Simulation summary

When Sn<sub>Ge</sub> in HfGe<sub>2</sub>SiO<sub>8</sub> (#12) (substitution level 1/4) is calculated with LAK (remark: doubtful: it includes the strain energy of another functional's geometry), the substitutional energy is 0.14 eV.

We ran PBEsol on Nb<sub>Al</sub> in AlCo<sub>2</sub>Si<sub>2</sub> (#164) (substitution level 1/6) and found that its density of electronic states g(E) within roughly 0.4 eV on either side of the Fermi level is 0.307 states/eV per atom.

When a nanosheet of Y<sub>2</sub>CBr<sub>2</sub> (#166) (thickness of 3 layers) is calculated with HSEsol+SOC, the IP is 6.17 eV.

When a (001)-oriented Ga<sub>2</sub>Zn<sub>3</sub>Ag<sub>2</sub> surface (#12) (19.6 Å thick film) is calculated with r2SCAN+SOC, the calculated bandgap is 0.00 eV.